Hf3ZrS8 in C2/m (+3% uniaxial strain along [001], other dimensions held) was studied in PBE+D3(BJ), where its mean electron mass equals 0.59 m_e. Within r2SCAN+D3(BJ), ordered AlP0.25As0.75 in Pmm2 (under biaxial strain of +0.75% in the (001) plane) (remark: doubtful) is found to have a mean electron mass of 0.30 m_e. Within PBE, PbYGaO4 in I4mm is found to have a mean electron mass of 0.37 m_e. zinc metasilicate in R32 was studied in PBE, where its mean electron mass equals 0.30 m_e. Sc2In2YN5 in R3m was studied in PBE, where its mean electron mass equals 0.37 m_e. Within PBEsol, ordered Cd0.2Zn0.8S in R3m ([0001] axis strained by +2.25%, remaining dimensions unchanged) is found to have a mean electron mass of 0.15 m_e. Within optB88-vdW, LaLuAl2O6 in R3 (under biaxial strain of +0.5% in the (0001) plane) (remark: doubtful) is found to have a mean electron mass of 1.46 m_e. brannerite-type cadmium metavanadate in C2/m (under biaxial strain of +3% in the (010) plane) was studied in AM05, where its mean electron mass equals 1.63 m_e. Within PBEsol, matlockite-type SrFBr in P4/nmm is found to have a mean electron mass of 0.50 m_e. Within PBE, lithiophilite (lithium manganese phosphate) (under biaxial strain of -1.2% in the (001) plane) (remark: doubtful) is found to have a mean electron mass of 4.91 m_e. Within PBE, YIn2GaO6 in R3 ([1-100] axis strained by +2%, remaining dimensions unchanged) is found to have a mean electron mass of 0.24 m_e. Within r2SCAN+D3(BJ), SnGe2SiO8 in C2/m (under biaxial strain of -1.5% in the (001) plane) is found to have a mean electron mass of 0.31 m_e. Within PBEsol, BST50 in Pm (under biaxial strain of -1.2% in the (001) plane) is found to have a mean electron mass of 0.72 m_e. Within LDA, a 2D slab of cadmium iodide is found to have a mean electron mass of 0.47 m_e. Within r2SCAN, pyrochlore lanthanum dititanate (under biaxial strain of +2% in the (001) plane) is found to have a mean electron mass of 0.95 m_e. AlB2N2P in Cm (lattice fixed to that of GaB2N2P) was studied in PW91, where its mean electron mass equals 0.73 m_e. Within PBEsol+D3(BJ), In2GaAlO6 in P-6m2 (-0.8% uniaxial strain along [0001]) is found to have a mean electron mass of 0.21 m_e. MoCrO6 in Amm2 (under biaxial strain of +0.75% in the (001) plane) was studied in r2SCAN, where its mean electron mass equals 0.93 m_e. Within PBE, α-gallium phosphate in P3121 (-0.5% axial strain in the [11-20] direction) is found to have a mean electron mass of 0.52 m_e. Within LDA, Sb3AsSe3 in R3m (-1.2% uniaxial strain along [1-100]) (remark: doubtful) is found to have a mean electron mass of 1.59 m_e. Within PBE, ordered Al0.75Ga0.25N in P3m1 (+3% shear, axes [1-100] and [0001]) is found to have a mean electron mass of 0.27 m_e. Within PBE, K2NaGaP2 in Ibam (-1.5% axial strain in the [010] direction) is found to have a mean electron mass of 0.17 m_e. Within LDA, ordered MoSe1.25S0.75 in Cm (remark: doubtful) is found to have a mean electron mass of 0.65 m_e. Within LDA, InGa2AlO6 in Cm (under 12 GPa pressure) is found to have a mean electron mass of 0.24 m_e. GeSi2O6 in C2 (-0.8% axial strain in the [001] direction) was studied in LDA, where its mean electron mass equals 0.59 m_e. Within WC, ScGa2AlO6 in R3 is found to have a mean electron mass of 0.37 m_e. Within PBE, Mg4H7F in Amm2 is found to have a mean electron mass of 0.47 m_e. Within PBE+D4, InAl2PAs2 in Imm2 is found to have a mean electron mass of 0.09 m_e. Within PBEsol, KCoO2 in Cmme (under biaxial strain of -2% in the (110) plane) (remark: doubtful) is found to have a mean electron mass of 3.50 m_e. Ca2SrTi3O9 in Amm2 (-1.5% axial strain in the [100] direction) was studied in PBEsol, where its mean electron mass equals 0.66 m_e. HfZrS2Se2 in P3m1 (under biaxial strain of +2.4% in the (0001) plane) was studied in LDA, where its mean electron mass equals 0.59 m_e. Within LDA, Hf2ZrS6 in C2/m (under biaxial strain of +1% in the (001) plane, other dimensions fixed) (remark: doubtful) is found to have a mean electron mass of 0.59 m_e.